{"formula": "clean Mo(110)", "case": "reaction MoO2Cl2 → MoOCl2* + O* at a full inhibitor layer of pivalic acid (bound by tBuCOOH → C5H9O* + O* + ½ H2; 2.6 per nm²), 1.54 nm² cell, gas at 10 Pa", "xc": "transition-state theory on rev-vdW-DF2//r²SCAN+rVV10", "remark": "not checked against measurements; from a constrained structure, not a true saddle; the inhibitors move aside, over an unknown barrier; the rate leaves out the wait in a deeper state, so may be far too fast; the top may be a constrained point on the way into the layer; with estimated vibrations", "log10(r_net / s⁻¹) per site at 250 °C, competing reactions neglected": -2.3, "log10(r_net / s⁻¹) per site at 400 °C, competing reactions neglected": -1.9, "log10(r_net / s⁻¹) per site at 550 °C, competing reactions neglected": -2.0}